4H-silicon carbide, silicon-site manganese, 4H polytype, charge 0, spin 3/2, on the hexagonal site of Si, about C3v symmetry by r2SCAN on HSE06 geometries (remark: may be spin-contaminated) => net spin magnetization summed over all C sites -0.26 electrons, net spin magnetization summed over all Mn sites 3.05 electrons, net spin magnetization summed over all Si sites 0.21 electrons